Calculated properties

Calculations on positive charge carriers (holes) in tetragonal Cd4OF6 (P4_2/nmc) with HSE06 + SOC (remark: The holes are so heavy that they may hop rather than move in bands, which the calculation assumes) yield a Seebeck coefficient α for a doping density of 1e+18/cm³ at 300 K of 790 uV/K, a Seebeck coefficient α for a doping density of 1e+19/cm³ at 300 K of 591 uV/K, a Seebeck coefficient α for a doping density of 1e+20/cm³ at 300 K of 393 uV/K and a Seebeck coefficient α for a doping density of 1e+21/cm³ at 300 K of 196 uV/K.
With HSE06 + SOC, we obtain for free carriers (electrons) in monoclinic AgC5O3NH4S (C2) a Seebeck coefficient α for a doping density of 1e+18/cm³ at 300 K of -722 uV/K, a Seebeck coefficient α for a doping density of 1e+19/cm³ at 300 K of -524 uV/K, a Seebeck coefficient α for a doping density of 1e+20/cm³ at 300 K of -325 uV/K and a Seebeck coefficient α for a doping density of 1e+21/cm³ at 300 K of -128 uV/K.
Calculations on free carriers (electrons) in orthorhombic SrAg2SiSe4 (I222) with HSE06 + SOC yield a Seebeck coefficient α for a doping density of 1e+18/cm³ at 300 K of -303 uV/K, a Seebeck coefficient α for a doping density of 1e+19/cm³ at 300 K of -128 uV/K and a Seebeck coefficient α for a doping density of 1e+20/cm³ at 300 K of -36 uV/K.
Calculations on free carriers (electrons) in rhombohedral Zn2P2Se6 (zinc phosphorus triselenide) (R-3) with r2SCAN + SOC yield a Seebeck coefficient α for a doping density of 1e+18/cm³ at 300 K of -317 uV/K, a Seebeck coefficient α for a doping density of 1e+19/cm³ at 300 K of -139 uV/K, a Seebeck coefficient α for a doping density of 1e+20/cm³ at 300 K of -41 uV/K and a Seebeck coefficient α for a doping density of 1e+21/cm³ at 300 K of -46 uV/K.
With r2SCAN + SOC, we obtain for holes in Zn2SeS (P3m1) a Seebeck coefficient α for a doping density of 1e+18/cm³ at 300 K of 436 uV/K, a Seebeck coefficient α for a doping density of 1e+19/cm³ at 300 K of 246 uV/K, a Seebeck coefficient α for a doping density of 1e+20/cm³ at 300 K of 110 uV/K and a Seebeck coefficient α for a doping density of 1e+21/cm³ at 300 K of 45 uV/K.
Calculations on free carriers (electrons) in tetragonal PbZrO4 (I4_1/a) with r2SCAN + SOC yield a Seebeck coefficient α for a doping density of 1e+18/cm³ at 300 K of -385 uV/K, a Seebeck coefficient α for a doping density of 1e+19/cm³ at 300 K of -197 uV/K and a Seebeck coefficient α for a doping density of 1e+20/cm³ at 300 K of -62 uV/K.
Calculations on positive charge carriers (holes) in orthorhombic Cu2O (copper(I) oxide) (Cmcm) with HSE06 + SOC yield a Seebeck coefficient α for a doping density of 1e+18/cm³ at 300 K of 665 uV/K, a Seebeck coefficient α for a doping density of 1e+19/cm³ at 300 K of 468 uV/K, a Seebeck coefficient α for a doping density of 1e+20/cm³ at 300 K of 278 uV/K and a Seebeck coefficient α for a doping density of 1e+21/cm³ at 300 K of 127 uV/K.
With r2SCAN + SOC, we obtain for free carriers (electrons) in hexagonal SmAgPb (P6_3mc) (remark: The undoped crystal's own electrons and holes change the coefficient by 10 μV/K or more up to 10²¹ per cm³ at 300 K, up to 10²¹ at 600 K and up to 10²¹ at 900 K, and the second set's often at heavier doping and lower temperature too. Those values hang on the overlap, and on giving electrons and holes the same relaxation time. r2SCAN can close a real gap. In the DFT code and without spin-orbit coupling, HSE06 gives these bands no gap) a Seebeck coefficient α for a doping density of 1e+18/cm³ at 300 K of -19 uV/K, a Seebeck coefficient α for a doping density of 1e+19/cm³ at 300 K of -19 uV/K, a Seebeck coefficient α for a doping density of 1e+20/cm³ at 300 K of -19 uV/K and a Seebeck coefficient α for a doping density of 1e+21/cm³ at 300 K of -20 uV/K.
With r2SCAN + SOC, we obtain for positive charge carriers (holes) in rhombohedral WTeO6 (R-3) a Seebeck coefficient α for a doping density of 1e+18/cm³ at 300 K of 738 uV/K, a Seebeck coefficient α for a doping density of 1e+19/cm³ at 300 K of 539 uV/K, a Seebeck coefficient α for a doping density of 1e+20/cm³ at 300 K of 341 uV/K and a Seebeck coefficient α for a doping density of 1e+21/cm³ at 300 K of 149 uV/K.
Calculations on free carriers (electrons) in rhombohedral KBe2(BO3)F2 (potassium beryllium fluoroborate) (R32) with r2SCAN + SOC yield a Seebeck coefficient α for a doping density of 1e+18/cm³ at 300 K of -425 uV/K, a Seebeck coefficient α for a doping density of 1e+19/cm³ at 300 K of -233 uV/K and a Seebeck coefficient α for a doping density of 1e+20/cm³ at 300 K of -79 uV/K.
With HSE06 + SOC, we obtain for free carriers (electrons) in triclinic MgGaAlTeSe3 (P1) a Seebeck coefficient α for a doping density of 1e+18/cm³ at 300 K of -315 uV/K, a Seebeck coefficient α for a doping density of 1e+19/cm³ at 300 K of -145 uV/K, a Seebeck coefficient α for a doping density of 1e+20/cm³ at 300 K of -76 uV/K and a Seebeck coefficient α for a doping density of 1e+21/cm³ at 300 K of -29 uV/K.
Calculations on free carriers (electrons) in rhombohedral PrAlH6 (R-3m) with r2SCAN + SOC yield a Seebeck coefficient α for a doping density of 1e+18/cm³ at 300 K of -392 uV/K, a Seebeck coefficient α for a doping density of 1e+19/cm³ at 300 K of -215 uV/K, a Seebeck coefficient α for a doping density of 1e+20/cm³ at 300 K of -125 uV/K and a Seebeck coefficient α for a doping density of 1e+21/cm³ at 300 K of -44 uV/K.